Calculated properties

With RPBE//rev-vdW-DF2, we obtain for ZrF/D0_23-ZrAl3(110) (Al-terminated) (remark: the same calculation in rev-vdW-DF2 missed its lab check) a reaction energy of formation from solid zirconium, gaseous HF and gaseous H2 of -2.11 eV.
Calculations on c-C(CH3)CH2CH2CH2CH2 on HfN(100) with mixed Hf/N termination with r²SCAN+rVV10//rev-vdW-DF2 (remark: the same calculation in rev-vdW-DF2 missed its lab check) yield a formation energy with CH4(g) and H2(g) as reference states of 3.91 eV.
Calculations on a Ge vacancy near the interface of Al2O3 on Ge(001) (0.6 Å into the Ge from interface 1, the upper (001) face of Ge against Al2O3, at a site bonded to 2 Ge + 2 O, Fermi level at the VBM of Ge, against Ge) with HISS (remark: one site in one model; includes a wider rearrangement of the stack; its rebonding leaves an atom further out short of a bond; not converged with the cell's size; not checked against measurements) yield a ΔE_f, charge state 0 of 2.16 eV.
With HISS, we obtain for interstitially incorporated H close to where the SiO2 film meets the 4H-SiC(1-100) substrate (in a-SiO2, 1.7 Å from interface 1, nearest neighbours 1 O (q = +1) and 1 O (q = -1), E_F at the top of the 4H-SiC valence band, vs. H2 molecules) (remark: one site in one model; its rebonding leaves an atom further out short of a bond; involves a charge that breaks a bond of the interface's own; the H stays a proton, with its electrons on the stack's own atoms; not checked against measurements) a ΔE_f, charge state 0 of -0.08 eV and a ΔE_f, charge state -1 of 2.36 eV.
With HSE06, we obtain for interstitial H at the interface between SiO2 and Si0.5Ge0.5(001) strained to the Si lattice (4.0 Å into the Si0.5Ge0.5 from interface 2, bonded to 2 Si at charge +1, bonded to 1 Si at charge -1, Fermi level at the VBM of Si0.5Ge0.5, against H2 molecules) (remark: one site in one model; not checked against measurements) a ΔE_f, charge state 0 of 1.67 eV and a ΔE_f, charge state -1 of 1.78 eV.
With optB88-vdW//rev-vdW-DF2, we obtain for SiH3 adsorbed on a MnP-type RhSi(011) slab (axes b < a < c), Si-terminated and precovered with 15.2 Si per nm² (surface cell area 1.58 nm²) (remark: the same calculation in rev-vdW-DF2 missed its lab check on clean surfaces) a formation energy with SiH4(g) and H2(g) as reference states of -0.73 eV.
With rev-vdW-DF2, we obtain for the Al(C2H5)F adsorbate on the Al/Ru-terminated RuAl(110) facet (remark: this method missed its lab check) a formation energy referenced to solid Al and gas-phase CH4, HF and H2 of -1.64 eV.
Calculations on CH2 adsorbed on Ir(111) precovered with 2.5 Me-amd per nm² (1.61 nm² cell, Me-amd: N,N'-dimethylacetamidinate) with RPBE//rev-vdW-DF2 (remark: the same calculation in rev-vdW-DF2 missed its lab check on clean surfaces) yield a formation energy with CH4(g) and H2(g) as reference states of 1.18 eV.
Calculations on an O vacancy near the interface of amorphous ZrO2 on amorphous SiO2 (1.4 Å into the amorphous SiO2 from interface 2, at a site bonded to 2 Si + 1 Zr, Fermi level at the VBM of amorphous ZrO2, against O2 molecules) with HSE06 (remark: one site in one model; not checked against measurements) yield a ΔE_f, charge state +2 of -1.67 eV, a ΔE_f, charge state +1 of 2.52 eV and a ΔE_f, charge state 0 of 5.60 eV.
Calculations on C2 adsorbed on Al/Cu-terminated θ-CuAl2(101) with rev-vdW-DF2 (remark: this method missed its lab check; the surface itself rearranges) yield a formation energy with CH4(g) and H2(g) as reference states of 4.19 eV.
Calculations on interstitial O near the Al2O3/GaN(0001) interface (0.0 Å into the GaN from interface 2, the N face, (000-1), of GaN against Al2O3, bonded to 3 Ga at charge +2, bonded to 3 Al at charge -2, Fermi level at the VBM of GaN, against O2 molecules) with r2SCAN (remark: one site in one model; not checked against measurements) yield a ΔE_f, charge state 0 of 0.69 eV.
Calculations on interstitial-type O defect near the boundary of non-crystalline HfO2 on non-crystalline Al2O3 (a-Al2O3, 0.9 Å from interface 2, 2 O (q = +2) or 2 Al + 2 Hf (q = -2) neighbors, E_F at a-HfO2 VBM, chemical potential from the O2 molecule) with HISS (remark: one site in one model; includes a wider rearrangement of the stack; the defect moves or rebonds away from this site; not converged with the cell's size; not checked against measurements) yield a ΔE_f, charge state -1 of 3.56 eV.